Calculated properties

amorphous InGaZnO4, In atom (neighbours O at 2.12, 2.17, 2.19, 2.31 and 2.63 Å; H at 1.78 Å; nearest metal Zn at 3.08 Å; 1.78 Å from the defect) at an O vacancy holding one H (charge +1; as H on metal; the missing O was bonded to 1 In, 1 Ga and 1 Zn; nearest metals In at 1.9 Å, Ga at 2.3 Å, Zn at 2.4 Å, In at 2.8 Å and In at 3.4 Å); HSE06 on r2SCAN geometries (remark: such values missed their lab check, which had only other elements; a learned potential made the glass); quadrupole coupling C_Q of ¹¹⁵In: -310 MHz; field-gradient asymmetry η: 0.79